crystal & case & functional & remark & log10[uptake rate on Cu(111) / uptake rate on SiO2] at 150 °C \\
\hline
pair of bare Cu(111) and, as its reference, amorphous SiO2 with 4.1 OH/nm² & initial uptake of HfI4 after the inhibitor acetic acid (100 Pa; a layer with a one-molecule gap in each cell wherever it stays), precursor at 10 Pa & transition-state theory on optB88-vdW//r²SCAN+rVV10 (no better than guessing on published processes) & r2SCAN+rVV10 missed its lab check on sticking probabilities; first steps on ideal surfaces, not a film's selectivity; one patch of a glass that a learned potential made; the reference surface relaxed to a lower form; the slab has a lower form; this approach missed its lab check on selectivity; uptake on Cu(111) is rough; uptake on SiO2 may be too high & -5.4 \\